First-principles data

Formula & Symmetry & Case & Method & Electronic density of states near the Fermi level (within about 0.2 eV) [states/eV per atom] \\
\hline
Ag2CuAl2 & R-3m, No. 166 & - & DFT (PBEsol) & 0.303 \\
Ta5Ga3 & - & (100)-cut slab, t ≈ 10 Å, outermost Ga atoms replaced with In & MGGAC & 0.694 \\
Au2Ag7Ga2 & C2/m, No. 12 & (110) surface, 9.3 Å thin film & DFT (LDA) & 0.328 \\
ZrTi2Nb6 & C2/m & (001) surface, 14.0 Å film & DFT (PBEsol) & 1.578 \\